TASK predicts that a near-interface O vacancy in SiO$_2$/4H-SiC(1-100) (5.5 Å into the amorphous SiO2 from interface 2, at a site bonded to 2 Si) (remark: one site in one model; one charge is only metastable; the same calculation in HSE06 missed its lab check) has an E$_t$ − E$_v$ (+1/0), 4H-SiC of -0.18 eV.